First-principles data

At the HSE06 (relaxed in HSE06) level, the O-site F dopant in amorphous InGaZnO (In/Ga/Zn = 2/1/2) (in place of an O atom that had two Ga neighbors at 1.82 and 1.85 Å and one Zn neighbor at 1.98 Å) (remark: a learned potential made the glass; not checked against measurements; one site in one model) shows a Fermi level, counted upwards from the conduction band minimum, at which the ion takes two electrons and parts into a neutral O vacancy and a distant ion (charge +1) of 0.78 eV.
According to HSE06 on r2SCAN+rVV10 geometries, antipolar orthorhombic (Pbca) ZrO2 with La on 6.25% of the cation sites, Sc on 6.25% of the cation sites and compensating vacancies on 3.12% of the O sites (stress-free, one quasi-random Zr28La2Sc2O62 cell) (remark: not checked against measurements; a more distorted form of the stress-free polar phase is lower) has a ΔE relative to the polar Pca2_1 phase of 1.9 meV per formula unit.
At the LDA level, a parallel bilayer of CdBr2 in AbC BcA stacking (sites lettered from the bottom, anions in capitals) (remark: not checked against measurements) shows a ΔE relative to AbC AbC stacking of 1.90 meV per unit cell, a spacing of the atomic planes bounding the van der Waals gap of 3.042 Å, an interlayer C-mode frequency (rigid-layer approximation) of 13.1 cm⁻¹ and an out-of-plane rigid-layer mode frequency of 26.9 cm⁻¹.
According to rev-vdW-DF2, the reaction CH3CH2CHCH2* → CH3CHCHCH2* + H* on Rh(100) has a breaking C-H bond distance at the TS of 1.39 Å, a TS imaginary mode frequency with a frozen slab (absolute value) of 445 cm⁻¹, a net QTAIM charge on the adsorbate in the transition state of -0.02 e and a zero-point vibrational energy correction to the forward reaction barrier of -0.08 eV.
According to B2GP-PLYP-D3(BJ)//ωB97X-D3(BJ), the gas-phase ion-pair formation e⁻ + Pt(OH)(hfac) → Pt(hfac)⁺ + OH⁻ + e⁻ (hfac: hexafluoroacetylacetonato) (remark: not checked against measurements) has an Eth (thermochemical, 0 K) of 9.89 eV.
According to BEEF-vdW on rev-vdW-DF2 geometries, an ordered monolayer of the amine C4H11N (R-NH2 → RNH2*, R = butyl) on bare rutile SnO2(110) (remark: this kind of calculation missed its lab check; sensitive to the slab's thickness; at one density or more, not every molecule is bonded to the surface) has a packing density with the lowest energy per molecule among 2.33, 3.11 and 4.66 of 2.33 molecules/nm².
According to ωB97X-D3(BJ), the transition state of the gas-phase ligand exchange Pt(CH3)3Cp + Zn(C2H5)2 → Pt(C2H5)(CH3)2Cp + Zn(C2H5)(CH3) (step 2 of 2 on the singlet surface) has an absolute value of the imaginary frequency of 90 cm⁻¹, a r_Pt–Zn (extra reactant–reactant bond) of 2.56 Å, a Mayer bond order for the additional inter-reactant Pt-Zn bond of 0.20, a r_C–Zn (extra reactant–reactant bond) of 2.70 Å, a Mayer bond order for the additional inter-reactant C-Zn bond of 0.14 and a Hirshfeld charge of the first reactant fragment of 0.01 e.
At the RPBE level, BaZrO3 (space group Pm-3m) (cubic perovskite, uniaxial tensile stress along [100], all other stress components zero) (remark: past the first instability in r2SCAN) shows a true axial stress σt under 20% tensile strain of 17.0 GPa, a true axial stress σt under 22.5% tensile strain of 16.9 GPa, a true axial stress σt under 25% tensile strain of 16.7 GPa and a true axial stress σt under 27.5% tensile strain of 16.4 GPa.